{"formula": "magnesium boron nitride", "sg": "P6₃/mmc, no. 194", "case": "tellurium atom occupying a magnesium lattice site (4-fold site), 1 of 18 replaced", "xc": "r2SCAN meta-GGA", "remark": "doubtful: the result may have an error that comes from the set-up or the analysis", "average distance from the dopant site to its 4 nearest neighbors [Å]": 2.466}
{"formula": "Cs₂H₂Hg₃OI₈", "sg": "P1, no. 1", "case": "gallium atom occupying a mercury lattice site (4-fold site), 1 of 6 replaced", "xc": "r2SCAN meta-GGA", "average distance from the dopant site to its 4 nearest neighbors [Å]": 2.585}
{"formula": "wurtzite ZnS", "sg": "P63mc", "case": "Ru substituting for Zn, 1 in 18", "xc": "r2SCAN meta-GGA", "remark": "doubtful: a missing or small moment may come from starting with too little spin, or none", "average distance from the dopant site to its 4 nearest neighbors [Å]": 2.348}
{"formula": "SiC₂N₄", "sg": "Pn3̄m, no. 224", "case": "cadmium atom occupying a silicon lattice site, 1 of 4 replaced", "xc": "DFT (PBEsol)", "average distance from the dopant site to its 4 nearest neighbors [Å]": 2.144, "relative variation of the volume per atom [%]": -0.341}
{"formula": "Cd5ZnS6", "sg": "Pm", "case": "In substituting for Cd (site 1 of 5), 1 in 20", "xc": "r2SCAN meta-GGA", "remark": "doubtful: the k-mesh, or the interpolation on it, may be too coarse", "average distance from the dopant site to its 4 nearest neighbors [Å]": 2.599}
{"formula": "Ge₃Si₁₁C₂", "sg": "P1, no. 1", "case": "nitrogen atom occupying a carbon lattice site (next to 4 Si), 1 of 4 replaced", "xc": "r2SCAN meta-GGA", "remark": "doubtful: a label or description may not fit the structure that was computed", "average distance from the dopant site to its 4 nearest neighbors [Å]": 2.109}
{"formula": "Ba2Pd4ZnAs3", "sg": "P-4m2", "case": "Pt substituting for Pd (site 2 of 3), 1 in 16", "xc": "r2SCAN meta-GGA", "remark": "doubtful: the cells may differ in a second way, such as a distortion that only some of them made, so their differences needn't come from the stated change", "average distance from the dopant site to its 4 nearest neighbors [Å]": 2.567}
{"formula": "LaInZnTe3", "sg": "Cmcm", "case": "Bi substituting for Zn, 1 in 6", "xc": "r2SCAN meta-GGA", "average distance from the dopant site to its 4 nearest neighbors [Å]": 3.174, "relative variation of the volume per atom [%]": -0.031}
{"formula": "Li2O", "sg": "Fm-3m", "case": "P substituting for Li, 1 in 32", "xc": "DFT (PBEsol)", "remark": "doubtful: a label or description may not fit the structure that was computed", "average distance from the dopant site to its 4 nearest neighbors [Å]": 2.063}
{"formula": "silver tetrathiophosphate", "sg": "Pmn2₁, no. 31", "case": "selenium atom occupying a phosphorus lattice site, 1 of 4 replaced", "xc": "r2SCAN meta-GGA", "average distance from the dopant site to its 4 nearest neighbors [Å]": 2.358, "relative variation of the volume per atom [%]": -0.064}
{"formula": "ZnN₆", "sg": "C2, no. 5", "case": "molybdenum atom occupying a zinc lattice site, 12.5% Mo doping", "xc": "r2SCAN meta-GGA", "remark": "doubtful: a label or description may not fit the structure that was computed", "average distance from the dopant site to its 4 nearest neighbors [Å]": 2.029}
{"formula": "Rb₂PtTe₂", "sg": "C2/m, no. 12", "case": "iron atom occupying a platinum lattice site, 1 of 7 replaced", "xc": "r2SCAN meta-GGA", "remark": "doubtful: the run may have ended in a false, metastable or unconverged electronic or spin state", "average distance from the dopant site to its 4 nearest neighbors [Å]": 2.619, "relative variation of the volume per atom [%]": -0.012}
{"formula": "Pb₃Mn₃P₂TeO₁₄", "sg": "P321, no. 150", "case": "nitrogen atom occupying a phosphorus lattice site, 1 of 4 replaced", "xc": "HSE06 hybrid DFT", "remark": "not the ground state", "average distance from the dopant site to its 4 nearest neighbors [Å]": 1.374, "relative variation of the volume per atom [%]": -1.736}
{"formula": "Au₃NbTe₄", "sg": "P4̄3m, no. 215", "case": "magnesium atom occupying a gold lattice site, 1 of 12 replaced", "xc": "r2SCAN meta-GGA", "average distance from the dopant site to its 4 nearest neighbors [Å]": 2.752, "relative variation of the volume per atom [%]": 1.419}
{"formula": "PtS", "sg": "P42/mmc", "case": "Mo substituting for Pt, 5% Mo", "xc": "r2SCAN meta-GGA", "remark": "doubtful: the cells may differ in a second way, such as a distortion that only some of them made, so their differences needn't come from the stated change", "average distance from the dopant site to its 4 nearest neighbors [Å]": 2.387, "relative variation of the volume per atom [%]": -0.193}
{"formula": "CsVP₂S₇", "sg": "C2, no. 5", "case": "antimony atom occupying a phosphorus lattice site, 1 of 6 replaced", "xc": "HSE06 hybrid DFT", "average distance from the dopant site to its 4 nearest neighbors [Å]": 2.496, "relative variation of the volume per atom [%]": 3.319}